Simulation summary

Calculations on Gd$_{3}$GaO (Pm$\bar{3}$m, no. 221) with HSE12s (remark: not the ground state) yield a N(E) within ~0.2 eV of E$_{F}$ of 0.477 states/eV per atom, a spin polarization P close to the Fermi level of 42.54 %, a modulus of rigidity (Hill average) of 27.84 GPa, a Young's modulus E in the Hill approximation of 74.87 GPa, an elastic constant C$_{11}$ of 124.2 GPa and an elastic constant C$_{12}$ of 58.28 GPa.
Calculations on Cd$_{2}$Hg$_{3}$S$_{2}$Te$_{3}$ (R3m, no. 160) with DFT-LDA (remark: without LO-TO splitting) yield a highest Γ-point phonon frequency of 284 cm^-1.
With DFT-LDA, we obtain for TiMoS$_{2}$Se$_{2}$ (P$\bar{6}$m2, no. 187) a N(E) within ~0.2 eV of E$_{F}$ of 0.424 states/eV per atom, a modulus of rigidity (Hill average) of 30.33 GPa, a Young's modulus E in the Hill approximation of 77.71 GPa, an elastic constant C$_{11}$ of 184.1 GPa, an elastic constant C$_{12}$ of 53.50 GPa and an elastic constant C$_{13}$ of 18.12 GPa.
Calculations on Ta$_{2}$VN$_{3}$ (P$\bar{6}$2c, no. 190) with GGA-PBEsol (remark: without LO-TO splitting) yield a highest Γ-point phonon frequency of 765 cm^-1.